Calculated properties

Within PBEsol+DMFT, V3Al (Pm-3n) is found to have a largest lasting moment of a d shell in the paramagnet of 0.467 μB and a largest instantaneous moment of a d shell of 1.949 μB.

Within r2SCAN, a Li atom occupying a Cu lattice site in chalcopyrite copper aluminum ditelluride (1 in 8) is found to have a substitution energy of -1.63 eV.

Within vdW-DF2, the (101) surface of BaCaSb (P4/nmm) (12.9 Å film) is found to have a density of states within about 0.2 eV of the Fermi level of 1.019 states/eV per atom.

A Hg atom occupying a Ga lattice site (site 2 of 3) in In2Ga5Sb7 (#119) (1 in 10) was studied in SCAN+rVV10 (remark: doubtful: it includes the strain energy of another functional's geometry), where its substitution energy equals 0.64 eV.

palladium silicide(311) surface (#225) (11.9 Å film) was studied in HSE06 (remark: doubtful: it includes the strain energy of another functional's geometry), where its surface energy equals 1.43 J/m2.

A C atom occupying a B lattice site in Sc3TlB (#166) (1 in 7) was studied in r2SCAN, where its lattice constant a equals 6.583 Å, its lattice constant c equals 8.053 Å, its mean distance from the doped site to its 6 nearest neighbours equals 2.283 Å and its change in volume per atom equals -1.337 %.

Within GW (G₀W₀@r2SCAN), cadmium hexafluorozirconate(001) surface (#225) (8.4 Å film) is found to have a theoretical band gap of 10.16 eV.

Within PBEsol, a neutral vacancy on the Na sublattice in NaBaHgBi (#216) (32-atom cell, from the pure elements) is found to have a formation energy of 1.68 eV.

Within PBEsol, ordered CaRh2In0.5Ga1.5 (#115) is found to have a density of states within about 0.4 eV of the Fermi level of 0.407 states/eV per atom.

Within PBEsol, Rh substituting for Co in D019 MoCo3 (P63/mmc) (1 in 18) is found to have a substitution energy of -0.01 eV.

Na4La2TcReN8 (#5) was studied in PET-OMat-S (machine-learned potential) (remark: doubtful: the cell and its end members may not have kept one structure), where its energy of mixing from Na2LaReN4 and Na2LaTcN4 in the I-4 structure equals 0.095 meV/atom.

Within LDA, Mg2AgGaS4 (#121) is found to have an electron effective mass of 0.20 m_e.